First-principles data

Crystal & Space group & Case & Theory & Remark & Result & measured \\
\hline
marcasite chromium diantimonide & - & (001) face, film thickness 6.3 Å & PBE & doubtful: it includes the strain energy of another functional's geometry & surface energy 0.7 J/m^2 & - \\
BiNbLi$_{2}$O$_{6}$ & #148 & Hf atom occupying a Nb lattice site, 1 in every 4 substituted & r²SCAN0 & - & computed energy gap between occupied and unoccupied states 0.000 eV; net magnetic moment of the simulation cell (spin only) 1 μB; largest atomic spin magnetic moment 0.082 μB & - \\
RuHfP & #157 & S atom occupying a P lattice site (next to 6 Hf and 3 Ru), 1 in every 9 substituted & PBEsol & - & electronic DOS in a window of about ±0.4 eV centered on the Fermi energy 0.483 states/eV per atom & - \\
BiSbSeTe$_{2}$ & #160 & ultrathin sheet, 2 layers thick & PBE+D3(BJ) & - & mean nearest-neighbour distance 3.008 Å; geometric thickness (center to center of the outermost atoms) 17.06 Å; average interlayer spacing 9.901 Å & - \\
Y2STe2 & Amm2 & - & LDA & - & volume 32 A^3/atom & - \\
GeSi$_{5}$N$_{8}$ & #6 & neutral N vacancy (site 8 of 8), 28 atoms/cell & PBEsol & doubtful & net magnetic moment of the simulation cell (spin only) 0.500 μB; largest atomic spin magnetic moment 0.137 μB & - \\
Mo2Se2STe & - & sheet & PET-MAD-S 1.6 (machine-learned potential) & - & ΔE$_{mix}$ vs. isostructural 2D Mo$_{2}$S$_{3}$Te and 2D Mo$_{2}$Se$_{3}$Te 7.007 meV per atom & - \\
Ge$_{3}$H & - & ultrathin sheet, outermost H replaced by F & LDA & - & electron affinity (EA) 7.0 eV & - \\
Sc3AlN4 & C2/m & - & PBE & - & computed widest DOS gap near the Fermi level E$_{F}$ 0.345 eV; computed energy gap between occupied and unoccupied states 0.345 eV & - \\
MnPbCl$_{2}$I$_{2}$ & #10 & ultrathin sheet, 2 layers thick & LDA & - & total magnetic moment per atom 0.8 μB/atom & - \\
wurtzite lithium chloride & - & (11$\bar{2}$0) face, film thickness 7.9 Å & HSE06+D3(BJ) & - & computed VBM–CBM gap 7.1 eV & bulk LiCl (NaCl structure, Fm-3m): band gap = 9.4 eV \\
bcc indium & - & Pb on a lattice site, 1 in every 32 substituted & PBE & doubtful: the k-mesh, or the interpolation on it, may be too coarse & substitutional energy 0.1 eV & - \\
cubic diamond (carbon) & - & (111) face, H-terminated 12.3 Å slab & HSE06 & - & computed VBM–CBM gap 3.3 eV & bulk C (diamond, Fd-3m): band gap = 5.33 eV \\
HfZrO$_{4}$ (HZO) & #4 & - & AM05 & - & volume 11 A^3/atom & - \\
Al$_{3}$Cu & #221 & (111) face, film thickness 6.7 Å & PBEsol & - & mean nearest-neighbour distance 2.685 Å; height difference between the highest and lowest nuclei in the film 4.529 Å; minimum distance between any two atoms 2.641 Å & - \\
Sr2NiMoO6 & I4/m & (100) surface, 5.6 Å film & PBE & not the ground state & ionization potential 4.2 eV & - \\